{"formula": "NaSn5", "sg": "P-421m, #113", "xc": "r2SCAN", "phonon-limited resistivity at 300 K along the best direction [μΩ cm]": 26.99}
{"formula": "Fe3Rh", "sg": "Fm-3m, #225", "xc": "PBEsol", "phonon-limited resistivity at 300 K along the best direction [μΩ cm]": 7.35, "mean spin polarisation of a current that phonons alone scatter [%]": 74, "size of the mean spin polarisation of a current that phonons alone scatter [%]": 74, "largest spin polarisation along any direction of a current that phonons alone scatter [%]": 74}
{"formula": "ZrTiAs", "sg": "I4/mmm, #139", "xc": "PBEsol", "phonon-limited resistivity at 300 K along the best direction [μΩ cm]": 15.67, "ratio of the highest to the lowest resistivity by direction": 3.81, "resistivity at 300 K of a square wire 8 nm wide [μΩ cm]": 32.6}
{"formula": "Zr3TaCN3", "sg": "P4/mmm, #123", "xc": "PBEsol", "phonon-limited resistivity at 300 K along the best direction [μΩ cm]": 14.25, "ratio of the highest to the lowest resistivity by direction": 1.08, "resistivity at 300 K of a square wire 8 nm wide [μΩ cm]": 21.3}